Simulation summary

Formula & System & Theory & Remark & Binding energy relative to interstitial H 6.0 Å into amorphous InGaZnO$_{4}$, bound positive, Fermi level at the amorphous InGaZnO$_{4}$ valence band edge [eV] & E$_{B}$, positive when bound, relative to interstitial H 6.0 Å deep in amorphous InGaZnO$_{4}$, E$_{F}$ at the centre of the amorphous InGaZnO$_{4}$ gap [eV] & H dissociation energy to interstitial H 6.0 Å into a-InGaZnO$_{4}$, E$_{F}$ at the CBM of a-InGaZnO$_{4}$ [eV] \\
\hline
O vacancy with added H near the amorphous SiO$_{2}$/amorphous InGaZnO$_{4}$ interface & 6.3 Å into the a-InGaZnO$_{4}$ from interface 2 & r2SCAN meta-GGA & one site in one model; an unsure charge correction; a lower structure may be missing; the passivant doesn't stay bonded at the defect; not checked against measurements & -0.13 & -0.13 & -0.13 \\